Computed values

| compound | symmetry | system | method | remark | substitution energy [eV] |
|---|---|---|---|---|---|
| rock-salt InN | Fm-3m | Cd substitutional on In (Cd_In), 1 in 16 | DFT-PBEsol | - | 1.40 |
| Ta2V3Ni | R-3m | Nb substitutional on Ta (Nb_Ta), 1 in 8 | DFT (r2SCAN) | doubtful: it includes the strain energy of another functional's geometry | 0.16 |
| Ti3Ta3Ge4 | C2 | As substitutional on Ge (As_Ge) (site 2 of 3), 1 in 12 | SevenNet-l3i5 (machine-learned potential) | - | -0.32 |
| W3MoSe3Te5 | P3m1 | Nb substitutional on W (Nb_W) (next to 6 Se), 1 in 9 | SOGGA11 | doubtful: it includes the strain energy of another functional's geometry | -1.24 |
| GeSi7 | R3m | Al substitutional on Si (Al_Si) (site 12 of 14), 1 in 42 | DFT-PBEsol | doubtful | 0.79 |
| Au5Ag4 | I4/mmm | Hg substituting for Au (next to 4 Ag and 8 Au), 1 in 15 | r2SCAN+D3(BJ) | doubtful | 0.28 |
| RbPt2Se3 | R-3m | P substitutional on Se (P_Se), 1 in 12 | vdW-DF-C09 | doubtful: it includes the strain energy of another functional's geometry | 0.66 |
| MgYSn2 | P4/mmm | Li substitutional on Mg (Li_Mg), 1 in 8 | DFT-PBEsol | - | -0.24 |
| Si2CN4 | Aea2 | Sn substitutional on C (Sn_C), 1 in 4 | PET-OMAD-S (machine-learned potential) | - | 3.80 |
| YAgAl | P31m | Ni substituting for Ag (next to 6 Al and 3 Y), 1 in 9 | r2SCAN+rVV10 | - | -0.68 |
| Mg2Rh5GaB2 | P4/mbm | Sn substituting for Ga, 1 in 4 | hybrid DFT (HSE06) | - | 0.66 |
| CuBO2 | I-42d | Al substituting for B, 1 in 10 | PET-OMat-S (machine-learned potential) | - | -1.81 |
| α-FeSi2 | - | Ge substitutional on Si (Ge_Si), 1 in 16 | DFT-PBEsol | - | 0.68 |
| MnPd5As | P4/mmm | Pb substitutional on As (Pb_As), 1 in 4 | MACE-MPA-0 (machine-learned potential) | - | 1.69 |
| TaNb2N3 | Imm2 | W substituting for Nb (site 2 of 2), 1 in 8 | DFT (r2SCAN) | - | 1.85 |
| YRh4Ga6 | P-6m2 | Pt substitutional on Rh (Pt_Rh) (9-fold site), 1 in 12 | hybrid DFT (HSE06) | - | -0.27 |
| NaHF2 | Pnnm | Cd substitutional on Na (Cd_Na), 1 in 8 | AM05 | doubtful: it includes the strain energy of another functional's geometry | 3.99 |
| Ge3SiC4 | Pm | Sn substitutional on Si (Sn_Si), 1 in 4 | PET-OMAD-S (machine-learned potential) | - | 0.88 |
| Be2SSe | P-4m2 | As substitutional on S (As_S), 1 in 16 | DFT-PBEsol | - | 3.24 |
| Ti2Co | Fd-3m | Bi substituting for Ti (6-fold site), 1 in 16 | SevenNet-0 (machine-learned potential) | - | 0.87 |
| HfZrSe2Te2 | P-3m1 | Bi substituting for Se (next to 3 Hf), 1 in 16 | MS-B86bl | doubtful: it includes the strain energy of another functional's geometry | 2.49 |
| Hf3Zr4TaN8 | R-3m | Sc substitutional on Zr (Sc_Zr) (site 1 of 2), 1 in 8 | SG4 | - | -0.58 |
| Pt2B | P63/mmc | Pb substituting for Pt, 1 in 16 | LAK | doubtful: it includes the strain energy of another functional's geometry | 0.92 |
| CsRb2IrO4 | I-4m2 | N substitutional on O (N_O), 1 in 16 | r2SCAN+rVV10 | - | 3.19 |